Computed values

Within HISS, the Ti interstitial (Tiᵢ) in beta-Si₃N₄ (net spin moment: 2 μB for charge 0, 1 μB for charge -1, metastable defect configuration for charge -1) (remark: one charge is never the lowest (negative U); such values missed their lab check) is found to have a lattice relaxation energy in charge state 0, starting from the relaxed structure of charge state -1 of 0.63 eV, a HR factor, q = 0, starting at the q = -1 geometry of 11, an effective phonon energy ħΩ in charge state 0, along the 0/-1 configuration coordinate of 48 meV, a lattice relaxation energy in charge state -1, starting from the relaxed structure of charge state 0 of 0.56 eV, a HR factor, q = -1, starting at the q = 0 geometry of 9.7 and an effective phonon energy ħΩ in charge state -1, along the 0/-1 configuration coordinate of 44 meV. A substitutional Cu impurity at the Ga site (Cu_Ga) in GaN (spin magnetic moments of 1 and 0 μB in charge states -1 and -2, respectively) was studied in r2SCAN (remark: such values missed their lab check), where its lattice relaxation energy in charge state -1, starting from the relaxed structure of charge state -2 equals 0.41 eV, its HR factor, q = -1, starting at the q = -2 geometry equals 7.7, its effective phonon energy ħΩ in charge state -1, along the -1/-2 configuration coordinate equals 44 meV, its lattice relaxation energy in charge state -2, starting from the relaxed structure of charge state -1 equals 0.39 eV, its HR factor, q = -2, starting at the q = -1 geometry equals 7.4 and its effective phonon energy ħΩ in charge state -2, along the -1/-2 configuration coordinate equals 41 meV. Interstitial O in monoclinic HfO2 in P21/c (net spin 0 μB at charge +2 and 1 μB at charge +1) was studied in HSE06 (remark: a lower electronic state was found; such values missed their lab check), where its lattice relaxation energy in charge state +2, starting from the relaxed structure of charge state +1 equals 1.64 eV, its HR factor, q = +2, starting at the q = +1 geometry equals 30, its effective phonon energy ħΩ in charge state +2, along the +2/+1 configuration coordinate equals 50 meV, its lattice relaxation energy in charge state +1, starting from the relaxed structure of charge state +2 equals 4.00 eV, its HR factor, q = +1, starting at the q = +2 geometry equals 140 and its effective phonon energy ħΩ in charge state +1, along the +2/+1 configuration coordinate equals 27 meV. Au on Si's site next to Sb on Si's site in diamond cubic Si in Fd-3m (net spin 2 μB at charge 0 and 1 μB at charge -1) was studied in DD-r²SCAN (remark: the spin is unsure; such values missed their lab check), where its lattice relaxation energy in charge state 0, starting from the relaxed structure of charge state -1 equals 0.16 eV, its HR factor, q = 0, starting at the q = -1 geometry equals 11, its effective phonon energy ħΩ in charge state 0, along the 0/-1 configuration coordinate equals 14 meV, its lattice relaxation energy in charge state -1, starting from the relaxed structure of charge state 0 equals 0.15 eV, its HR factor, q = -1, starting at the q = 0 geometry equals 11 and its effective phonon energy ħΩ in charge state -1, along the 0/-1 configuration coordinate equals 13 meV.